We ran r2SCAN on YScInN3 (Imm2) and found that its relative energy vs. the C2/m ordering with 71% heteroatomic pairs is -13.65 meV atom⁻¹.